Calculated properties

Compound; Method; Remark; eWF [eV]
RuTi on amorphous HfO2; r2SCAN; "a learned potential made the glass; this method failed a lab check: effective work function on HfO₂"; 3.85